Calculations on the reaction Rh(CH2CHCH2)(CO)2(g) + 7/2 H2(g) → Rh(s) + 2 CO(g) + 3 CH4(g) with optB88-vdW//rev-vdW-DF2 (remark: this method missed its lab check, putting depositions too far uphill) yield an electronic energy of reaction of -2.18 eV, a Gibbs free energy of reaction at 200 °C and 1 bar partial pressure of each gas of -2.20 eV, a Gibbs free energy of reaction at 300 °C and 1 bar partial pressure of each gas of -2.29 eV and a Gibbs free energy of reaction at 400 °C and 1 bar partial pressure of each gas of -2.36 eV.
Calculations on a chlorine adatom on platinum (100) with RPBE (remark: not checked against measurements) yield a ΔE_ads from the free atom (negative = exothermic) of -2.775 eV.
Calculations on the gas-phase dissociative electron attachment e⁻ + Hf(NMe2)3(OSiH3) → Hf(NMe2)3⁻ + SiH3O with B2GP-PLYP-D3(BJ)//ωB97X-D3(BJ) (remark: not checked against measurements) yield a thermochemical threshold at 0 K of 6.11 eV.
Calculations on oxygen vacancy in amorphous gallium–tin–zinc oxide (Ga:Sn:Zn atomic ratio 1:2:4) with HISS (remark: a learned potential made the glass; not checked against measurements; some of its traps are shallow in r2SCAN, and may ionise in a larger cell) yield a standard deviation over sites of the Fermi level at which charge states +2 and 0 have equal formation energy of 0.58 eV, a site-to-site variation (standard deviation) of the +2/0 level, after any energetically favorable hop at each charge of 0.44 eV and a σ of the (+2/0) transition level over sites, same site for both charge states of 0.31 eV.
Calculations on interstitial H (charge +1) in a-In–Ga–Zn–O with cation ratio In:Ga:Zn = 3:1:2 with DFT (r2SCAN) (remark: not checked against measurements; a learned potential made the glass; without the cell's charged background, about 0.2 eV higher per unit of positive charge; with the core hole its sign may differ; some sites aren't minima in HSE06; some sites include a lasting rearrangement of the glass) yield an average over 29 defect sites of the mean initial-state O 1s core-level binding-energy shift of non-hydroxyl O atoms within 4 Å of the defect, relative to the same atoms without the defect of 0.07 eV, an initial-state O 1s binding energy shift (averaged over non-hydroxyl O within 4 Å of the defect, relative to the same atoms in the defect-free structure, minimum of 29 sites) of -0.08 eV and an initial-state chemical shift of the O 1s binding energy (average for O up to 4 Å from the defect, OH groups excluded, relative to their own defect-free values, upper end of the range over 29 sites) of 0.26 eV.
With PBEsol on r2SCAN+rVV10 geometries, we obtain for free-standing wz-ZnO(0001) (bulk space group P6_3mc, thickness of 6 cation layers) (2×2 cell, with 3 × (F⁻ added on the positive face and H⁺ added on the negative face) per 36 Å² cell) (remark: not checked against measurements; unsure, as the film's gap is nearly or fully closed in r2SCAN+rVV10; includes the effect of the field from its faces' net charge; the bare film is only metastable) a ΔE per surface charge pair added by HF uptake, vs. the bare slab (negative if favorable) of -1.627 eV.
With HSE06 on r2SCAN+rVV10 geometries, we obtain for polar orthorhombic (Pca21) ZrO2 with Al on 6.25% of the cation sites and H on 3.12% of the anion sites (stress-free, one quasi-random Zr30Al2O62H2 cell, uniform polarization reversal through the tetragonal structure) a calculated VBM–CBM gap (at the transition state) of 5.41 eV.
With r2SCAN+rVV10, we obtain for the reaction Si-H + CH3OH → Si-OCH3 + H2 of one molecule with one Si-H bond in hydrogenated a-Si containing 10 atomic percent hydrogen (represented by H₁₂Si₁₀₈) (at one 1.5 Å bond picked as typical, with the attacked Si bonded to H at 1.50, Si at 2.38, Si at 2.39 and Si at 2.41 Å, and the leaving H to 1 Si) (remark: barely checked against measurements; a learned potential made the glass; some cells of the glass have a lower form; probably about 0.2 eV too low, to judge by coupled cluster on molecules) a ΔE‡ (relative to the separated gas molecule and glass) of 2.30 eV.
With rev-vdW-DF2, we obtain for the band of the antisymmetric deformation of CH3 bonded to Ga and Mo (the lower in wavenumber of 2 such; one mode per cell) at the reacting site after the step GaMe3 → GaMe2* + Me* on clean Mo(110) surface (1.1 nm² cell) (remark: such values missed their lab check in r2SCAN+rVV10; the product may have lower forms) a band position (harmonic approximation) of 1319 1/cm.
With LAK on r2SCAN geometries, we obtain for an H on metal at interstitial H (charge -1) in In-Ga-O in the amorphous phase (In:Ga at. ratio 1:2) (remark: such values missed their lab check, which had only other elements; a learned potential made the glass; some sites include a lasting rearrangement of the glass; most sites probably have a lower form) a mean abs(C_Q) of ²H over 6 sites coordinated by 2 In of 0.063 MHz, a mean ²H abs(C_Q), 3 sites bonded to 2 In and 1 Ga of 0.044 MHz and a mean ²H abs(C_Q), 10 sites bonded to 1 In and 1 Ga of 0.062 MHz.
Calculations on HCO on Ir(211) at an initial Cp coverage of 1.6 nm⁻² (1.82 nm² cell) with RPBE//rev-vdW-DF2 (remark: the same calculation in rev-vdW-DF2 missed its lab check on clean surfaces; the clean surface's cell may differ in width) yield an adsorption energy difference from the bare surface (positive if weaker) of 0.05 eV.
With r2SCAN+rVV10//rev-vdW-DF2, we obtain for ligand elimination from Ti(CH₃CH(CH₃)O)4* to Ti(CH₃CH(CH₃)O)3* + CH₃CH(CH₃)O* on the H-covered (13.2 per nm²) Si-terminated (111) face of C54-TiSi₂ (1.82 nm² cell) (remark: the same calculation in rev-vdW-DF2 missed its lab check on clean surfaces' barriers; the layer has a lower arrangement that the search missed; the saddle has no imaginary mode on a rigid slab; the surface itself rearranges; the search may have missed a lower arrangement of the layer; may include a further rebuilding of the surface; it binds differently on the clean surface) a transition-state energy relative to that on the clean surface, both referenced to the gas phase of 0.21 eV.